DFT results

* Ca$_{6}$La$_{2}$NiC in #164: DFT-r2SCAN cohesive energy 3.34 eV/atom
* MoCoP in #189: DFT-r2SCAN largest atomic moment 0.23 μB, magnetisation 0.06 T, size of the spin polarisation at Fermi level 21 %, lead of parallel spins over the best other order 1.7 meV per magnetic atom
* potassium magnesium chloride in #221: r2SCAN+rVV10 volume 24 Å³ per atom
* YZr$_{3}$C$_{3}$N in #123: DFT-r2SCAN volume 13 Å³ per atom
* potassium germanium bromide in #198: r2SCAN+rVV10 formation energy -1.1 eV per atom
* Ba2CoPtO6 in P-3m1, double counting: following, kelvin: 600: PBEsol+DMFT at 600 K, paramagnetic gap of the paramagnet by DMFT 0.5 eV, paramagnet's largest lasting local moment along one axis by DMFT 1.0 μB, largest instantaneous local moment along one axis by DMFT 1.55 μB
* CsMo$_{3}$Te$_{6}$ in #2: DFT-r2SCAN net magnetic moment 0.0 μB per atom
* LaYbSb in #139: r2SCAN+rVV10 largest atomic moment 0.08 μB, magnetisation 0.00 T, size of the spin polarisation at Fermi level 0.0 %, lead of parallel spins over the best other order -16 meV per magnetic atom
* Cs2ThCl6 in Fm-3m: r2SCAN+rVV10 net magnetic moment 0.0 μB per atom
* Mn$_{3}$Os$_{3}$SiAs$_{2}$ in #189: DFT-r2SCAN net magnetic moment 1.5 μB per atom
* Hg2OCl in C2/c: DFT-PBE net magnetic moment 0.0 μB per atom
* barium ruthenate in #63: r2SCAN+rVV10 calculated band gap 0.7 eV
* HfOSe in #198: DFT-r2SCAN formation energy -2.6 eV per atom
* Na2Pd in P4/nmm: DFT-PBE net magnetic moment 0.0 μB per atom
* Sm$_{2}$Rh$_{2}$CdH$_{2}$ in #127: DFT-r2SCAN (remark: 4f moments left out) net magnetic moment 0.0 μB per atom
* Pd2SmP2 in I4/mmm: DFT-r2SCAN density 8.39 g/cm³, energy above competing phases 28 meV/atom, states at Fermi level 0.25 per eV per atom
* FeCrF$_{6}$ in #148: DFT-PBE calculated least direct gap 0.70 eV
* pyrochroite manganese(II) hydroxide in #164: DFT-r2SCAN net magnetic moment 0.0 μB per atom
* Ti$_{4}$NiSb$_{4}$ in #12: DFT-r2SCAN volume 20 Å³ per atom
* LiBe(SO$_{4}$)F in #9: DFT-r2SCAN formation energy -2.3 eV per atom
* tungsten oxytetrachloride in #79: DFT-r2SCAN net magnetic moment 0.0 μB per atom
* YPtZn$_{2}$ in #63: DFT-r2SCAN formation energy -0.8 eV per atom
* KMo$_{3}$S$_{3}$ in #176: DFT-r2SCAN density 4.68 g/cm³, energy above competing phases -89 meV/atom, cohesive energy 4.75 eV/atom
* MnBO$_{3}$ in #148: DFT-r2SCAN calculated least direct gap 1.06 eV